Calculated properties

## MoNbTiZn (P4mm, no. 99), -2% [001] uniaxial strain
PBEsol results
volume: 15 Å³ per atom